First-principles data

We ran PBEsol on tetragonal Mn2CoPd [#123] and found that its net magnetic moment is 2.22 μB per atom. When cubic K2HfRuO6 [#225] is calculated with PBEsol, the net magnetic moment is 0.02 μB per atom. We ran PBEsol+SOC on CsCl-type neptunium monoarsenide [#221] and found that its net magnetic moment is 1.78 μB per atom. When cubic NbNi4Co [#216] is calculated with GAM, the net magnetic moment is 0.36 μB per atom. We ran rMS-RPBEl on monoclinic HfZrMoO6 [#8] and found that its net magnetic moment is 0.22 μB per atom. When rhombohedral TiIn2AlO6 [#146] (biaxial ε_∥ = +2%, (0001) plane) is calculated with r2SCAN, the net magnetic moment is 0.09 μB per atom. We ran LDA on trigonal H2Mn2O3 [#164] (remark: not the ground state) and found that its net magnetic moment is 1.39 μB per atom. When rhombohedral Nb2Fe3Ni [#166] (↑↑↓ spin order) is calculated with mBEEF, the net magnetic moment is 0.26 μB per atom. We ran LDA on tetragonal Pt5Co2Sn [#139] and found that its net magnetic moment is 0.55 μB per atom. We ran r2SCAN on MgFeSn [P4/nmm] (spins up-up-down-down) and found that its net magnetic moment is 0.00 μB per atom. We ran AM05 on hexagonal Ti2CrN [#194] and found that its net magnetic moment is 0.55 μB per atom. When orthorhombic CrCu5 [#65] is calculated with r2SCAN, the net magnetic moment is 0.68 μB per atom. We ran r2SCAN on rhombohedral Ti3CrGe4 [#166] and found that its net magnetic moment is 0.30 μB per atom. When orthorhombic Zr2Cr2CN3 [#44] (in the ferromagnetic phase) is calculated with HSE06, the net magnetic moment is 0.34 μB per atom. When Co2P2O7 [P21/c] is calculated with ωB97X, the net magnetic moment is 0.55 μB per atom. We ran HSE06 on tetragonal Ir2CoAl3 [#123] and found that its net magnetic moment is 0.11 μB per atom. When tetragonal CrPd2Ag [#123] (pressure: 4 GPa) is calculated with r2SCAN, the net magnetic moment is 0.94 μB per atom. When triclinic FeCo2NiPd [#1] is calculated with PBEsol, the net magnetic moment is 1.38 μB per atom. When orthorhombic Mo3Co3Ni2 [#25] is calculated with AM05+SOC, the net magnetic moment is 0.46 μB per atom. We ran r2SCAN on cubic Mn3Ge [#221] (+3% uniaxial deformation along [001]) and found that its net magnetic moment is 2.32 μB per atom. Measurements on unstrained Mn3Ge (D0_22, I4/mmm) find a saturation moment per atom of 0.23 μB (298 K, composition Mn3.4Ge). When rock-salt nickelous oxide (under biaxial strain of +1.6% in the (001) plane, other dimensions fixed) is calculated with WC (remark: not the ground state), the net magnetic moment is 0.84 μB per atom. We ran r2SCAN on trigonal Ru4IrCo [#156] and found that its net magnetic moment is 0.29 μB per atom. We ran optPBE-vdW on Na2VS2F [C2/m] (+2.25% shear strain between [010] and [100]) and found that its net magnetic moment is 0.00 μB per atom. We ran LDA on hexagonal Mn4SnSb3 [#187] (↑↑↓ spin order) and found that its net magnetic moment is 0.43 μB per atom. When trigonal V2MoSe4Te2 [#156] is calculated with rVV10, the net magnetic moment is 0.21 μB per atom. When MgCrF6 [R-3] is calculated with r2SCAN, the net magnetic moment is 0.25 μB per atom. When Mn3Fe9Co2Ni [Cm] is calculated with r2SCAN, the net magnetic moment is 2.68 μB per atom. When Hf3Zr2CrN6 [P2/m] (+1% uniaxial strain along [100]) is calculated with r2SCAN, the net magnetic moment is 0.18 μB per atom. We ran LDA on rhombohedral V2Cr3Ru [#166] and found that its net magnetic moment is 0.00 μB per atom. When VWS3Se [P3m1] is calculated with PBEsol+SOC, the net magnetic moment is 0.13 μB per atom. We ran PBEsol on tetragonal Mn2CoAl3 [#123] (biaxial ε_∥ = +1.5%, (001) plane) and found that its net magnetic moment is 0.73 μB per atom. When cubic ErPdSb [#216] is calculated with WC, the net magnetic moment is 0.89 μB per atom.